| Crystal | Symmetry | Functional | Remark | Result |
|---|---|---|---|---|
| CrTeBr | Pmmn | Boltzmann equation in r²SCAN+rVV10 | without scattering by electrons or spins; metallic, and in good metals electrons carry most of the heat; the lattice part leaves out scattering by electrons, so may be too high | ratio of the lattice thermal conductivity in r2SCAN with dispersion forces at 300 K in the best direction to that in the worst 13.8; lattice thermal conductivity in its worst direction at 300 K by the Boltzmann equation in r2SCAN 0.95 W/(m K); mean lattice thermal conductivity at 300 K by the Boltzmann equation in r2SCAN 6.88 W/(m K) |
| hcp Hf | P63/mmc | the Boltzmann equation for a metal (on r²SCAN's electron-phonon coupling, with PBEsol's spin-orbit correction) | - | mean free path of electrons at 300 K in r2SCAN, with any correction for spin-orbit coupling 5.0 nm; phonon-limited resistivity at 300 K in r2SCAN, with any correction for spin-orbit coupling 31.24 μΩ cm; resistivity at 300 K of a square wire 8 nm wide in r2SCAN, with any correction for spin-orbit coupling 45.9 μΩ cm; Drude lifetime of the electrons at 300 K in r2SCAN, with any correction for spin-orbit coupling 9.3 fs; ratio of the highest to the lowest resistivity by direction 1.06; phonon-limited resistivity at 300 K along the best direction 30.04 μΩ cm |